Computed values

Zn<sub>3</sub>Cd<sub>3</sub>SnGe<sub>5</sub>As<sub>12</sub> in P1, triclinic by r2SCAN+rVV10 (remark: doubtful: it includes the strain energy of another functional's geometry) -> E<sub>form</sub> -0.16 eV atom⁻¹
SrCo2GeP in I4mm by DFT-r2SCAN -> E<sub>form</sub> -0.61 eV atom⁻¹
TiV<sub>2</sub>Cr in P4/mmm, tetragonal by mBEEF (remark: doubtful: it includes the strain energy of another functional's geometry) -> E<sub>form</sub> 0.09 eV atom⁻¹
Ti<sub>3</sub>WRu<sub>4</sub> in R-3m, rhombohedral by SevenNet-0 (machine-learned potential) -> E<sub>form</sub> -0.59 eV atom⁻¹